DFT results

Compound, Symmetry, Method, Result, lab value
TeO2, Pnma, r2SCAN+rVV10, density 6.24 g/cc; formation energy with respect to competing phases 69 meV per atom; E_coh per atom 3.79 eV per atom, "TeO2 (P41212): cohesive energy 3.57 eV per atom (heats of formation); TeO2 (paratellurite, P41212): density 5.9 g/cm³ (single crystal, 293 K)"
Pt8ReO32PS6, P-4, r2SCAN meta-GGA, density 6.15 g/cc; formation energy with respect to competing phases 30 meV per atom; E_coh per atom 4.51 eV per atom, -
VTeF2, I4_1/amd, r2SCAN+U, density 4.24 g/cc; DOS at the Fermi level 0.705 per eV per atom, -
Cd2MnO4, Pbam, r2SCAN+U, density 7.10 g/cc; formation energy with respect to competing phases 30 meV per atom, -
Fe2O5P, P4_122, r2SCAN+U, density 4.10 g/cc; formation energy with respect to competing phases 4 meV per atom, "Fe2O5P (Pnma): density 4.18 g/cm³ (single crystal, direct density measurement)"
Pt3U, Pm-3m, r2SCAN meta-GGA, density 19.10 g/cc; formation energy with respect to competing phases 11 meV per atom; E_coh per atom 6.50 eV per atom; DOS at the Fermi level 1.03 per eV per atom, "Pt3U (hexagonal, P63/mmc): density 19.4 g/cm³"
Ni2O3, R-3, r2SCAN+U, density 6.04 g/cc; formation energy with respect to competing phases 41 meV per atom, Ni2O3 (phase not stated): density 4.83 g/cm³
TiHfTlKTe4, P2/m, r2SCAN meta-GGA, density 6.53 g/cc; formation energy with respect to competing phases 34 meV per atom; E_coh per atom 3.77 eV per atom; DOS at the Fermi level 0.31 per eV per atom, -
Pt2BeSi, Pmn21, r2SCAN meta-GGA, density 13.06 g/cc; formation energy with respect to competing phases 75 meV per atom; E_coh per atom 5.63 eV per atom; DOS at the Fermi level 0.35 per eV per atom, -
WRh2O6, P4_2/mnm, r2SCAN+U, density 8.30 g/cc; formation energy with respect to competing phases -3 meV per atom, -
Ba5CAs2, P-3, r2SCAN meta-GGA, density 3.68 g/cc; formation energy with respect to competing phases 42 meV per atom; E_coh per atom 3.77 eV per atom; DOS at the Fermi level 0.13 per eV per atom, -
MgC, P21/m, r2SCAN+rVV10, density 1.98 g/cc; formation energy with respect to competing phases 49 meV per atom; E_coh per atom 4.71 eV per atom; DOS at the Fermi level 0.21 per eV per atom, -